Calculated properties

With r2SCAN ΔSCF on r2SCAN+rVV10 geometries, we obtain for a surface Al atom (bonded to 5 O, and to S of the adsorbate; 0.8 Å below the adsorbate-free surface's top heavy atom) beside the adsorbed product of the step OH* + EtSH → SEt* + H2O on (0001)-oriented α-Al2O3 with its surface hydroxylated to 15.3 bridging OH per nm² (at a coverage of 0.73/nm²) (remark: its lab check passed, but had no case like this; the product may have lower forms) a ΔEB(Al 2p3/2) relative to the substrate line of 0.19 eV, an Al 2p3/2 core-level shift excluding final-state screening, relative to the same line of the substrate of 0.29 eV and an Al 2p3/2 final-state shift vs. the substrate line of -0.10 eV.